At the r²SCAN level, L12 Rh<sub>3</sub>Sc shows a highest phonon frequency of 246 cm-1, a mean phonon frequency of 163 cm-1, a Debye temperature of the mean phonon frequency of 313 K, a widest phonon gap of 0 cm-1, a zero point energy of 30.3 meV/atom and an isochoric specific heat at 298 K of 0.267 J/(g K).